MoTe$_4$W (Cmm2), freestanding sheet, number of layers: 2 by rev-vdW-DF2 -> electron affinity χ 3.76 eV
kappa-phase Mo$_4$O$_3$Zr$_9$, Ta$_\text{Zr}$ center (14-fold site), substituted fraction x = 1/18 by r2SCAN meta-GGA -> substitutional energy 0.75 eV
CaGeO$_8$P$_2$ (C2/c) by HSE06 hybrid DFT -> computed widest band gap in the vicinity of the Fermi level 6.433 eV, computed energy separation between the highest filled and lowest empty states 6.433 eV
AuCoS$_2$ (R-3m), (11-20) surface, 10.0 Å thick by HSE06 hybrid DFT -> computed band gap 1.25 eV
Ti2Sn (P63/mmc), Sb substituting for Sn, 1 in 12 by DFT (PBEsol) -> substitutional energy -0.12 eV
La6Sn2NO (Fm-3m), Ga substituting for Sn, 1 in 8 by HSE06 hybrid DFT (remark: doubtful) -> substitutional energy 0.84 eV
Cu$_2$La$_2$O$_5$ (Pbam) by MS-B86bl -> density of states within about 0.4 eV of the Fermi energy 0.244 states/eV per atom
InOSr$_3$ (P6$_3$/mmc), (11-20) surface, 10.9 Å thick by mBEEF -> density of states within about 0.2 eV of the Fermi energy 0.802 states/eV per atom
BiInTe$_3$ (P-1), neutral V$_\text{Bi}$ center, 30 atoms per supercell by HSE06+D3(BJ) -> computed widest band gap in the vicinity of the Fermi level 0.982 eV, computed energy separation between the highest filled and lowest empty states 0.000 eV
Na2MnSiO4 (Pc), neutral Na vacancy (site 2 of 2), 32-atom cell by DFT (PBEsol) -> total spin moment m$_s$ of the cell 19 μ_B, largest single-site spin moment (m$_{max}$) 3.914 μ_B
AsMg$_{16}$O$_4$S$_{11}$ (Cm) by PBEsol+SOC -> largest single-site spin moment (m$_{max}$) 0.319 μ_B, maximum absolute site-resolved orbital moment m$_{orb}$ 0.040 μ_B
Ru$_3$Sc$_2$Si$_3$Ti (Cm) by vdW-DF -> density of states within about 0.4 eV of the Fermi energy 0.438 states/eV per atom